Simulation summary

NO/(2×2)-O/Ru(0001) with a quarter monolayer of hcp-site O, coverage 0.99 per nm², intact | r²SCAN+rVV10 | deformation energy of the surface 0.51 eV | deformation energy of the adsorbate 0.00 eV | interaction energy of the deformed adsorbate and surface -3.23 eV | nonlocal dispersion term of the adsorption energy -0.17 eV | zero-point energy change on adsorption 0.09 eV | highest harmonic wavenumber of the adsorbate 1847 cm-1
GaAs [F-43m], in shear on (110) along [001], other stresses relaxed | r2SCAN (remark: not checked against measurements) | engineering shear strain at the peak stress 31.5 %
C2H2 adsorbate on Cu(111) | r²SCAN+rVV10//rev-vdW-DF2 (remark: the same calculation in rev-vdW-DF2 missed its lab check on binding energies) | harmonic free energy of adsorption at 10 Pa (200 °C) -0.68 eV | harmonic free energy of adsorption at 10 Pa (300 °C) -0.43 eV | harmonic free energy of adsorption at 10 Pa (400 °C) -0.18 eV
a-In–Ga–Zn–O with cation ratio In:Ga:Zn = 2:1:1, Zn atom (bonded to 5 O; to 4 O without the defect; 2.56 Å from the defect) at interstitial H (charge -1; as a hydroxyl; nearest metals Zn at 2.5 Å, Zn at 2.6 Å, Ga at 2.7 Å, In at 2.8 Å and Ga at 3.0 Å) | r2SCAN (remark: not checked against measurements; a learned potential made the glass; the structure isn't a minimum in HSE06; metals trap two of the electrons, and in HSE06 such forms are almost never as stable as charge +1; includes a lasting rearrangement of the glass; without the cell's charged background, about 0.2 eV higher per unit of positive charge; with the core hole its sign may differ) | initial-state Zn 1s binding-energy shift (relative to its element's mean in the defect-free film) 0.11 eV | initial-state Zn 1s binding-energy shift (relative to the same atom without the defect) 0.04 eV
monoclinic hafnium dioxide, As_Hf, charge 0, spin 1/2, about C1 symmetry, nucleus: Hf with 7 O at 2.03 to 2.24 Å, 3.69 Å from the atom with the most spin | r²SCAN on HSE06 geometries (remark: this charge is never the stable one) | net spin on the atom (in its Voronoi cell) 0.007 electrons
(111) face of rhodium with one tungsten atom incorporated substitutionally in its first atomic layer | r²SCAN+rVV10 on rescaled rev-vdW-DF2 geometries (remark: the same calculation in rev-vdW-DF2 missed its lab check on pure metals; the slab may have a lower magnetic state) | substitution energy (W taken from solid W, Rh returned to solid Rh) -0.60 eV | segregation energy (from the like site 4.3 Å deep, negative if this site is favored) 0.48 eV
a-In–Ga–Zn–O with cation ratio In:Ga:Zn = 1:1:4, Zn atom (bonded to 5 O; 2.86 Å from the defect) at interstitial H (charge -1; as a hydroxyl; nearest metals Zn at 2.5 Å, Zn at 2.6 Å, In at 2.7 Å, In at 2.8 Å and Zn at 2.9 Å) | r2SCAN (remark: such values missed their lab check; a learned potential made the glass; it may ionize in a larger cell; metals trap two of the electrons, and in HSE06 such forms are almost never as stable as charge +1) | quadrupole coupling C_Q of ⁶⁷Zn -10.0 MHz | field-gradient asymmetry η 0.48
h-BN [P63/mmc], P on N's site, with the pure elements as reservoirs | HSE06 (remark: not checked against measurements) | formation energy with Fermi level in mid gap 5.38 eV | most stable charge with Fermi level in mid gap 0.00 e | formation energy with Fermi level at valence band top (charge +1) 4.89 eV | formation energy with Fermi level at valence band top (charge 0) 5.38 eV | formation energy with Fermi level at valence band top (charge -1) 10.29 eV | formation energy with Fermi level at valence band top (charge -2) 15.80 eV
amorphous SiO2 surface with an OH density of 4.1 nm⁻², bis(ethylcyclopentadienyl)ruthenium adsorbed on a full inhibitor layer of 1,3-diisopropylimidazol-2-ylidene (bound by IiPr + H* → C9H17N2*; 0.7 per nm²), 1.45 nm² cell | optB88-vdW//r²SCAN+rVV10 (remark: not checked against measurements; one patch of a glass that a learned potential made; the slab has a lower form) | molecular adsorption energy (negative if bound) -1.16 eV
zincblende SiGe, Si_i, an ordered alloy, in its lowest form at each charge | HSE06 (remark: not checked against measurements) | relaxation volume (charge 0) 14.9 Å³ | slope of the formation energy with tensile biaxial strain in the (001) plane (charge 0, minimum over orientations) -131 meV/% | slope of the formation energy with tensile biaxial strain in the (001) plane (charge 0, maximum over orientations) -87 meV/% | slope of the formation energy with tensile strain under uniaxial stress along [110] (charge 0, minimum over orientations) -114 meV/% | slope of the formation energy with tensile strain under uniaxial stress along [110] (charge 0, maximum over orientations) -12 meV/%
gas-phase dissociative ionization e⁻ + SiH3(SiMe3) → SiH2(SiMe3)⁺ + H + 2 e⁻ | r²SCAN-D4//ωB97X-D3(BJ) (remark: not checked against measurements) | thermochemical threshold energy at 0 K 10.80 eV
V_O defect in the interface region of a-ZrO2 on a-Al2O3, 3.1 Å into the amorphous ZrO2 from interface 2, at a site bonded to 2 Zr | HSE06 (remark: one site in one model) | net spin moment (charge state 0) 0.00 μB | shortest distance across the vacancy, Zr-Zr (charge state 0) 4.84 Å
non-crystalline Ga-Zn oxide of metal composition Ga:Zn = 1:5, Zn atom (bonded to 4 O; 2.64 Å from the defect) at interstitial H (charge -1; as a hydroxyl; nearest metals Zn at 2.4 Å, Zn at 2.4 Å, Zn at 2.6 Å, Zn at 2.6 Å and Zn at 2.7 Å) | r2SCAN (remark: such values missed their lab check; a learned potential made the glass; metals trap two of the electrons, and in HSE06 such forms are almost never as stable as charge +1; includes a lasting rearrangement of the glass; the sign means little, as η is near 1) | quadrupole coupling C_Q of ⁶⁷Zn 25.1 MHz | field-gradient asymmetry η 0.96
non-crystalline In-Ga oxide of metal composition In:Ga = 1:2, O atom (bonded to 1 In and 2 Ga; 2.83 Å from the defect) at an O vacancy holding two H (charge 0; as two H on metals; the missing O was bonded to 1 In and 2 Ga; nearest metals Ga at 1.9 Å, In at 2.4 Å, In at 3.1 Å, Ga at 3.3 Å and Ga at 3.4 Å) | r2SCAN (remark: not checked against measurements; a learned potential made the glass; includes a lasting rearrangement of the glass; with the core hole its sign may differ) | initial-state O 1s binding-energy shift (relative to its element's mean in the defect-free film) 0.15 eV | initial-state O 1s binding-energy shift (relative to the same atom without the defect) -0.05 eV
the gas-phase reaction BMe(OH)2 → BMe(OH) + OH | a collision-limit estimate on ωB97M(2)//PBE0-D3(BJ) (remark: not checked against measurements) | log10 of an upper bound on the high-pressure rate constant in s⁻¹ (200 °C) -49.7 | log10 of an upper bound on the high-pressure rate constant in s⁻¹ (300 °C) -37.8 | log10 of an upper bound on the high-pressure rate constant in s⁻¹ (400 °C) -29.5
reaction NbCp(CO)4(g) + 2 SiH3N(CH3)2(g) → NbSi2(s) + 2 CH3NCH2(g) + 5/3 CH3CCH(g) + 4 CO(g) + 19/6 H2(g) | ωB97M-V with measured sublimation enthalpies and rev-vdW-DF2's formation energy of the solid (remark: this method missed its lab check) | reaction enthalpy at 298 K 4.65 eV